First-principles data

Ga₂AmCl₈ [No. 13] by r2SCAN+rVV10 → nearest-neighbour Ga–Cl distance 2.19 angstrom, nearest-neighbour Am–Cl distance 2.97 angstrom
LiCdInSe3 [Cm] by r2SCAN+rVV10 → nearest-neighbour Li–Se distance 2.48 angstrom, nearest-neighbour In–Se distance 2.54 angstrom, nearest-neighbour Cd–Se distance 2.61 angstrom